Calculations on the (010) Ca₂ZrO₄ surface (Pbam) (14.7 Å film) with SCAN+rVV10 yield an ionisation energy of 5.14 eV. With DFT-PBEsol, we obtain for an atomically thin sheet of HfPtS₃Se (remark: doubtful) an ionisation energy of 6.06 eV. Calculations on the (110) NaAuC₂ surface (P4/mmm) (5.3 Å film) with PBEsol+D3 yield an ionisation energy of 5.69 eV. Calculations on Si(C) in a sheet of LiCN₄H₂O (1 in 4) with HISS (remark: doubtful) yield an ionisation energy of 6.12 eV. With HSE06+D3(BJ), we obtain for an atomically thin sheet of Bi₂In₂Sb₂Te₉ (Cm) (1 layer) (remark: doubtful) an ionisation energy of 5.35 eV. Calculations on the (100) InGa₄P₄Sb surface (Imm2) (6.0 Å film) with DFT-HSE06 yield an ionisation energy of 5.61 eV. With DFT (LDA), we obtain for the (100) surface of K2CdSnS4 (I-4) (7.2 Å film) an ionisation energy of 5.50 eV. Calculations on the (11-20) surface of YTlSSe (P63mc) (10.1 Å film) with DFT-r2SCAN yield an ionisation energy of 4.45 eV. Calculations on the (001) Rb₂GeBr₂I₂ surface (I4/mmm) (9.1 Å film) with DFT-HSE06 yield an ionisation energy of 5.05 eV. With DFT-r2SCAN, we obtain for the (0001) surface of lithium arsenide (Li₃As) (P6₃/mmc) (11.7 Å film) an ionisation energy of 3.07 eV. With optB86b-vdW, we obtain for the (010) Al₅P₂As₂Sb surface (Cm) (4.0 Å film) an ionisation energy of 5.74 eV. Calculations on the (110) SrCaSn surface (F4̄3m) (8.2 Å film) with SCAN yield an ionisation energy of 3.35 eV.